First-principles data

1. dissociation of adsorbed CH3CH(CH3)CH(CH3)CH3 into adsorbed CH3CH(CH3)C(CH3)CH3 and H on Ru(10-11): r2SCAN+rVV10//rev-vdW-DF2 (remark: not checked against measurements) reaction energy (each species adsorbed separately) -0.26 eV
2. dissociation of adsorbed RhI3 into adsorbed RhI2 and I on Rh(111): optB88-vdW//rev-vdW-DF2 (remark: this method puts whole depositions too far uphill) reaction energy (each species adsorbed separately) -0.05 eV
3. reaction Si(CH3)2(N(C(CH3)(NCH3))(CH3))* → Si(CH3)(N(C(CH3)(NCH3))(CH3))* + CH3* on Cu(111): RPBE//rev-vdW-DF2 (remark: not checked against measurements) reaction energy (each species adsorbed separately) 0.95 eV
4. reaction Ir(hfac)* → Ir(CF3C(O)CC(CF3)O)* + H* on Ir(111), hfac: hexafluoroacetylacetonate: RPBE//rev-vdW-DF2 (remark: this method puts whole depositions too far uphill) reaction energy (each species adsorbed separately) 1.36 eV